Task: estimate the PET-MAD-S 1.6 (machine-learned potential) result for RhZrHf2 [P4/mmm] (-1.6% axial strain in the [110] direction) (remark: without LO-TO splitting).
Answer: highest-frequency Γ mode without LO–TO splitting 156 cm⁻¹

Task: estimate the SevenNet-0 (machine-learned potential) result for BaTiAs2O8 [P-3].
Answer: B0 41 GPa

Q: What does BEEF-vdW give for Sc2InN3 [Immm] (at 5 GPa)?
A: The calculated Eg^dir is 1.696 eV.

Q: What does DFT-PBEsol give for Ni2AlCo2 [C2/m] (remark: without LO-TO splitting)?
A: The highest-frequency Γ mode without LO–TO splitting is 372 cm⁻¹.

Task: estimate the GFN1-xTB (tight binding) result for AlB7N8 [P3m1] (-1% (0001) biaxial strain).
Answer: E(ε) − E(0) 3.495 meV/atom and average in-plane normal stress (+ tensile, − compressive) -8.743 GPa

Q: What does HSE06+BSE give for HfMgF6 [Fm-3m] (remark: doubtful: the reference from which the result counts may be unsound)?
A: The lowest direct exciton binding energy is 3.530 eV.

Q: What does DFT-PBEsol give for Zn2Ag2Sr [I4/mmm]?
A: The B0 is 60 GPa.

Q: What does DFT-HSE06 give for Ga2Pt2LaSr [P-3m1]?
A: The calculated band gap is 0.00 eV.

Q: What does DFT-r2SCAN give for BiAuSr2O6 [C2/m] (+1.6% (010) biaxial strain)?
A: The lowest zone-center optical phonon frequency (negative if imaginary) is 82.32 cm⁻¹, the mean high-frequency relative permittivity is 4.953 and the n∞ (orientational average) is 2.226.

Task: estimate the WC result for CuPtHfSi2 [I-4m2].
Answer: average DOS within approximately ±0.2 eV of the Fermi level 0.245 states/eV per atom

Q: What does EAM (force field) give for fcc gold (+0.75% axial strain in the [111] direction)?
A: The E(ε) − E(0) is 0.365 meV/atom and the uniaxial tensile stress (negative in compression) is 0.920 GPa.

Task: estimate the DFT-PBEsol result for monoclinic Cu2SiS3 (+2.4% axial strain in the [001] direction).
Answer: lowest zone-center optical phonon frequency (negative if imaginary) 71.58 cm⁻¹

Task: estimate the GAM result for Be2STe [I-42d] (+2.4% (001) biaxial strain).
Answer: E(ε) − E(0) 7.706 meV/atom and average in-plane normal stress (+ tensile, − compressive) 2.742 GPa

Q: What does PET-OMat-S (machine-learned potential) give for Zn2Si [Fm-3m]?
A: The atomic volume is 17.2 A^3/atom.

Q: What does DFT-PBEsol give for Cu2Si [Fm-3m]?
A: The single-crystal elastic constant C44 is 47.41 GPa, the νH is 0.376, the aggregate compressional wave velocity VP is 5.357 km/s, the transverse elastic wave velocity in the polycrystal is 2.391 km/s and the Debye temperature ΘD from the average sound velocity is 336.8 K.

Q: What does SevenNet-l3i5 (machine-learned potential) give for RuIr5 [Cmmm] (+3% biaxial strain in the (001) plane, other dimensions held)?
A: The lowest zone-center optical phonon frequency (negative if imaginary) is 53.75 cm⁻¹.